| Compound | Space group | Method | Ratio of absorption cross-section to particle volume for a small sphere suspended in water at wavelengths of 400 to 700 nm [μm²/μm³] | Ratio of absorption cross-section to particle volume for a small sphere suspended in water at wavelengths of 700 to 1350 nm [μm²/μm³] |
|---|---|---|---|---|
| Ti5Fe4Cu | P4/mmm | r²SCAN | 9.8 | 5.0 |
| Ba3Cu4P4 | P-3m1 | r²SCAN | 16 | 9.0 |
| SrPtAsO6 | P312 | r²SCAN | 4.1 | 5.1 |
| DyAsSe | Pnma | r²SCAN | 14 | 3.3 |
| Tl6PoO12 | R-3 | r²SCAN | 8.2 | 2.7 |
| LaPt3Si | P4mm | r²SCAN | 17 | 4.5 |
| Pd5As | C2/m | r²SCAN | 18 | 4.0 |
| dimanganese arsenide (Mn2As) | P4/nmm | r²SCAN | 15 | 4.8 |
| YScRuSi2 | I-4m2 | r²SCAN | 13 | 4.6 |
| Ba2Pd3Ga5 | Ibam | r²SCAN | 27 | 4.6 |
| La3Ni4Al7 | C2/m | r²SCAN | 16 | 4.1 |
| ordered TaW1.5Mo0.5 | Cmmm | r²SCAN | 12 | 4.3 |